With PBE+D3, we obtain for Cu₂AlGaS₄ in #82 (-3% biaxial strain parallel to (001), zero out-of-plane strain) a hole eff. mass (directional harmonic avg.) of 0.541 m0.
With DFT (PBE), we obtain for AgBiF₄ in #166 (remark: doubtful) a hole eff. mass (directional harmonic avg.) of 4.355 m0.
Calculations on an ultrathin sheet of Bi₂Te₂Se (both in-plane lattice constants changed by +2%) with PBE+D3(BJ) yield a hole eff. mass (directional harmonic avg.) of 0.582 m0.
With DFT (PBEsol), we obtain for K₅AgSe₃ in #189 (remark: doubtful) a hole eff. mass (directional harmonic avg.) of 4.013 m0.
Calculations on BaSrZrTiO₆ in #25 (-2.4% [001] uniaxial strain, lateral dimensions fixed) with DFT (PBEsol) (remark: doubtful: the result may have an error that comes from the set-up or the analysis) yield a hole eff. mass (directional harmonic avg.) of 1.223 m0.
Experimentally, unstrained AlSb (F-43m) has a hole mass of 0.4 m_e. Calculations on wurtzite AlSb (ε_biax = -4.5% in the (0001) plane) with DFT (PBEsol) yield a hole eff. mass (directional harmonic avg.) of 0.222 m0, an E_strain of 47.50 meV per atom and a direction-averaged in-plane stress σip (positive for tension) of -6.049 GPa.
Calculations on AgAlPt3O8 in R3m (+1% biaxial strain in the (0001) plane) with DFT (PBEsol) (remark: doubtful) yield a hole eff. mass (directional harmonic avg.) of 5.834 m0.
With DFT (LDA), we obtain for YScO₃ in #10 (ε_biax = +1% in the (001) plane) a hole eff. mass (directional harmonic avg.) of 0.874 m0.